Simulation summary

crystal, symmetry, method, density of states within about 0.2 eV of the Fermi energy [states/eV per atom]
ZrTe3, P21/m, HSE, 0.229